Computed values

formula & system & method & remark & association energy (Lu$_\text{Hf}$[-] + S$_\text{O}$[8+] -> (Lu$_\text{Hf}$-S$_\text{O}$)[7+], positive if bound) [eV] \\
\hline
m-hafnia & defect pair of a S-on-O substitution and a Lu-on-Hf substitution (SO–LuHf) & hybrid DFT (HSE06) & Lu_Hf–S_O(+7) may not be converged; S_O(+8) may not be converged; a level of Lu_Hf–S_O may be missing & 1.90 \\